Simulation summary

[HSE06+D3] CdBe4Te5 (I-4): E_form = -0.43 eV per atom
[PBE0] Tl4Si5O12 (C2/c): E_form = -2.32 eV per atom
[r2SCAN+rVV10] K3Cu3As2 (R-3m): density = 3.99 g/cm³, formation energy with respect to competing phases = -6 meV atom⁻¹, cohesion energy = 3.04 eV per atom
[r2SCAN+rVV10] BaSb3 (C2/m): shear modulus G = 21 GPa, E-modulus = 51 GPa
[r2SCAN] BaAg (Pnma): E_form = -0.27 eV per atom
[r2SCAN] Tl3BSe3 (P21/m): density = 7.13 g/cm³, formation energy with respect to competing phases = -9 meV atom⁻¹, cohesion energy = 3.26 eV per atom
[r2SCAN] Ta7Ru6B8 (P6/m): E_form = -0.71 eV per atom
[r2SCAN+rVV10] Cd2Sn2SbAs3 (C2): magnetic moment per atom = 0.00 Bohr magnetons per atom
[r2SCAN] MgWRu2 (Fm-3m): shear modulus G = 127 GPa, E-modulus = 325 GPa
[PBEsol] PdSn3 (Cmce), neutral tin monovacancy: total magnetic moment change ΔM upon vacancy formation = 0.00 Bohr magnetons
[r2SCAN+rVV10] Sr6Ge2O (P21/c): elongation of the Wulff shape = 1.04, flatness of the Wulff construction = 1.08, proportion of the equilibrium particle surface occupied by the dominant facet type = 28 %, ⟨γ⟩_Wulff = 0.61 J m-2, formation energy of a 5-nanometer particle = -0.906 eV per atom, Wulff crystal sphericity = 0.918
[r2SCAN] Ni3N (P6322), (10-11) slab, spin polarization neglected: work function = 4.47 eV